| formula | system | functional | remark | result |
|---|---|---|---|---|
| splitting of surface-bound CH₃CCH₃ into surface-bound CH₃CCH₂ and one hydrogen adatom on the molybdenum/silicon-terminated (110) face of tetragonal MoSi₂ | - | rev-vdW-DF2 | not checked against measurements | reaction energy (each species adsorbed separately) -0.03 eV |
| the reaction Al(CH3CH(CH2)CH3)2(hfac)* → Al(CH3CH(CH2)CH3)(hfac)* + CH3CH(CH2)CH3* on Al/Cu-terminated θ-CuAl2(101) | hfac: hexafluoroacetylacetonate | r²SCAN+rVV10//rev-vdW-DF2 | this method puts whole depositions too far uphill; the surface itself rearranges | reaction energy (each species adsorbed separately) -0.63 eV |
| c-[CH(O)CH₂CH₂CHCHCH₂CH₂CH]* + O* → c-[CCH(O)CH₂CH₂CHCHCH₂CH₂]* + OH* on Ir(100) | - | RPBE//rev-vdW-DF2 | not checked against measurements | reaction energy (each species adsorbed separately) -0.91 eV |
| a-SiOCN (11 at.% H, Si₄₀O₄₀N₁₈C₁₀H₁₄ supercell) | reaction Si-O + HBr → Si-Br + H-O of one molecule with one Si-O bond, at one 1.61 Å bond picked as typical, with the attacked Si bonded to 2 O, 1 N and 1 C, and the leaving O to 2 Si at an angle of 152° to the bond | r²SCAN+rVV10 | this method missed its lab check on reaction energies; the glass is a bond-switching model; the attacked bond doesn't fully break | reaction energy (from the free gas and the empty glass, negative if favourable) 1.42 eV |
| chlorine-assisted activation H₂* + Cl* → HCl* + H* on Rh(211) precovered with 5.6 Cl per nm² | 1.07 nm² cell | optB88-vdW//rev-vdW-DF2 | not checked against measurements | reaction energy (each species adsorbed separately) 0.00 eV |
| H₂O₂* → 2 OH* on CO-precovered Mo(110) (12.5 CO/nm²) | 1.12 nm² cell | RPBE//rev-vdW-DF2 | not checked against measurements | reaction energy (each species adsorbed separately) -4.22 eV |
| elementary step SiH₂Cl₂* → SiH₂Cl* + Cl* on the Cl-precovered (9.1 per nm²) Si-terminated NbSi₂(101̄2) surface | 1.53 nm² cell | RPBE//rev-vdW-DF2 | not checked against measurements; the surface itself rearranges; the layer rearranges into a lower form than its reference; an adsorbed state may be short-lived; it may split as it lands; the layer rearranges into a higher form than its reference, and a lower one may exist; the layer has a lower arrangement that the search missed; the search may have missed a lower arrangement of the layer; may include a further rebuilding of the surface | reaction energy (each species adsorbed separately) 0.75 eV |
| reaction SiH4* + Cl* → SiH3* + HCl* on Si-terminated MnP-type RhSi(011) (axes b < a < c) precovered with 8.8 Cl per nm² | 1.58 nm² cell | rev-vdW-DF2 | not checked against measurements | reaction energy (each species adsorbed separately) -0.46 eV |